Simulation summary

compound & space group & method & E$_{f}$ [eV per atom] & experimental value \\
\hline
MgCd & Cmmm & r2SCAN meta-GGA & -0.1 & MgCd (Pmma): formation enthalpy = -16.7 kJ/mol (298 K) \\
MgOs$_{2}$O$_{6}$ & P4$_{2}$/mnm & r2SCAN meta-GGA & -1.6 & - \\
FeNiB$_{2}$ & I4$_{1}$md & r2SCAN meta-GGA & -0.3 & - \\
SnGeTeSe & R3m & r2SCAN+rVV10 & -0.2 & - \\